compound; symmetry; system; theory; remark; result
magnesium aluminate spinel; No. 227; P_{Mg} defect; HSE06 hybrid DFT; -; "nearest-neighbour P–O distance, charge state +3 1.56 Å; P dopant offset from the lattice site at q = +3 0.01 Å; nearest-neighbour P–O distance, charge state +1 1.64 Å; P dopant offset from the lattice site at q = +1 1.02 Å; nearest-neighbour P–O distance, charge state 0 1.87 Å; P dopant offset from the lattice site at q = 0 0.68 Å"
reaction Ru(CH2CHCHCH2)(PhEt)* → Ru(CH2CHCHCH2)* + PhEt* on Ru(0001) precovered with 0.6 PhEt per nm²; -; 1.59 nm² cell, PhEt: ethylbenzene; RPBE//rev-vdW-DF2; the top lies below the separated reactants or products; transition-state energy referenced to the vapour-phase reactant -0.31 eV
alpha-cristobalite SiO₂ (101) surface carrying 4.9 × 10¹⁴ single silanols/cm²; -; "band of the torsion of OH bonded to Si (mixed with the torsion of NH2 bonded to N; 3 modes per cell) at the reacting site after the step O-MoCl4* + N2H4 → O-MoCl3(NHNH2)* + HCl (earlier: MoCl5 binds at O-H and loses Cl as HCl), simulation cell of 1.6 nm²"; rev-vdW-DF2; "such values missed their lab check in r2SCAN+rVV10; the product may have lower forms; less sure, as it couples to atoms that were held"; mean harmonic wavenumber weighted by IR intensity 530 cm⁻¹
amorphous In-Ga oxide (In:Ga = 1:2); -; "Ga atom (bonded to 4 O; 3.72 Å from the defect) at an O vacancy holding one H (charge +1; as H on metal; the missing O was bonded to 2 In and 1 Ga; nearest metals Ga at 1.7 Å, In at 2.1 Å, In at 2.3 Å, Ga at 3.4 Å and Ga at 3.5 Å)"; r2SCAN meta-GGA; "such values missed their lab check; a learned potential made the glass"; "⁷¹Ga quadrupolar coupling constant C_Q 21.7 MHz; EFG asymmetry parameter η 0.69"
an extra Rh atom in densified amorphous SiO2; -; charge +1, mean over cells; DD-PBE0 on r²SCAN geometries; "not checked against measurements; the glass is a bond-switching model"; energy barrier to migrate 10 Å from the most stable site 1.00 eV
single Pd atom adsorbed on the bare (-111) surface of monoclinic HfO₂; -; -; transition-state theory on HSE06//r²SCAN+rVV10 with r²SCAN+rVV10's prefactor; the same calculation in r2SCAN+rVV10 missed its lab check on barriers; "site-to-site jump frequency per path along the easiest direction at 25 °C 600000 s⁻¹; site-to-site jump frequency per path along the easiest direction at 100 °C 1.4e+07 s⁻¹; site-to-site jump frequency per path along the easiest direction at 250 °C 4.9e+08 s⁻¹; site-to-site jump frequency per path along the easiest direction at 400 °C 3.6e+09 s⁻¹"
single Hf-for-Al substitution in the terminating Al plane of NiAl(100); -; -; RPBE on rescaled rev-vdW-DF2 geometries; "the same calculation in rev-vdW-DF2 missed its lab check on pure metals; the clean slab may be magnetic"; formation energy of substitutional Hf on the Al site (referenced to the elemental solids) 0.16 eV
amorphous Ga₂O₃; -; "H atom (neighbours Ga at 1.55 Å (which has 4 O); nearest O at 2.52 and 2.56 Å) at an O vacancy with one H 3.0 Å away (charge 0; as H on metal; the missing O was bonded to 3 Ga; the metals nearest to the vacant site are Ga at 1.2 Å, Ga at 1.8 Å, Ga at 2.5 Å, Ga at 3.1 Å and Ga at 3.2 Å)"; LAK on r²SCAN geometries; "not checked against measurements; a learned potential made the glass; this form is never the stable one in HSE06"; "¹H isotropic hyperfine coupling constant 16.3 MHz; principal hyperfine parameter A_ii of ¹H (smallest in magnitude) 14.1 MHz; ¹H A-tensor principal value (middle by absolute value) 15.3 MHz; ¹H HFCC (largest-magnitude principal component) 19.7 MHz"
antipolar orthorhombic (Pbca) HfO2 with Al on 3.12% of the cation sites and P on 3.12% of the cation sites; -; stress-free, one quasi-random Hf30AlPO64 cell; r²SCAN+rVV10; -; "CN_eff(O) 3.2; mean bond length of oxygen atoms 2.084 Å"
polar Pca2₁ HfO₂ containing Be on 3.12% of cation sites together with compensating O-site vacancies on 1.56% of O sites; -; (001) film, in-plane biaxial strain +2%, a single quasi-random Hf₃₁BeO₆₃ configuration, best (lowest) unconstrained path found for reversing P in 32 f.u.; DFT-LDA; "not checked against measurements; the path passes a structure below both polar states"; polarization reversal barrier 25.3 meV per formula unit
Si-N cleavage reaction in silicon nitride wet etching by aqueous H₂PO₄⁻ (model cluster Si(OH)₃-NHSi(OH)₃); -; 3 additional explicit water molecules, 1 M etchant, associative mechanism; ωB97M-V/SMD//B3LYP-D4; "this method missed its lab check; ωB97M-V's Si-N barriers are far below those from measured etch rates"; "free energy of activation ΔG_act (25 °C, max. rise from reactants or any prior minimum) 59.5 kJ mol⁻¹; log10(k_Eyring/s⁻¹) per bond at 25 °C with 1 mol/L etchant 2.4; log10 of the bimolecular Eyring rate constant per bond (L mol⁻¹ s⁻¹, 25 °C, dilute limit) 4.4"
monoclinic (P21/c) Hf0.5Zr0.5O2 with Al on 3.12% of the cation sites, Gd on 3.12% of the cation sites and compensating vacancies on 1.56% of the O sites; -; stress-free, one quasi-random Hf15Zr15AlGdO63 cell; HSE06 hybrid DFT; not checked against measurements; average high-frequency dielectric constant ε_∞ 4.33
polar Pca2₁ HfO₂ containing Gd on 12.5% of cation sites together with compensating O-site vacancies on 3.12% of O sites; -; (111) epitaxial film, biaxial strain of 0%, alloy modelled by one Hf₂₈Gd₄O₆₂ SQS, spatially uniform switching by oxygen transit through the metal planes, via Pbcm; r2SCAN meta-GGA; not checked against measurements; "polarization reversal barrier 189.7 meV per formula unit; E_reversed − E_initial (dopants fixed in place) 26.8 meV per formula unit; spontaneous polarisation along c, taken as half the switched charge 70.0 μC cm⁻²"
HF-mediated Si–O bond scission in the SiO₂ model cluster Si(OH)F₂-OSiH₃ in water; -; 6 additional explicit water molecules, 1 M etchant, associative mechanism; ωB97M-V/C-PCM//B3LYP-D4; "this method missed its lab check; the change with temperature is unreliable"; log10(k_Eyring/s⁻¹) per bond at 80 °C with 1 mol/L etchant 5.2
SiO2 on 3C-SiC(001); -; mean line of the regular O atoms inside the amorphous SiO2 in a stack; PBEsol ΔSCF on HSE06 geometries; one small model of the interface; core-level O 1s binding energy (from the valence band maximum of 3C-SiC, calibrated to one measured line) 531.44 eV
ordered Hf₀.₅Zr₀.₅O₂; No. 7; Hᵢ-Y_{Zr} complex, total magnetic moment 1 μB for q = -1 and 0 μB for q = -2, metastable configuration at q = -2; r2SCAN meta-GGA; one charge is never the lowest (negative U); "mass-weighted atomic displacement between the relaxed -1 and -2 charge states 6.22 amu^½ Å; largest shift in atomic position between the relaxed -1 and -2 charge states 0.70 Å"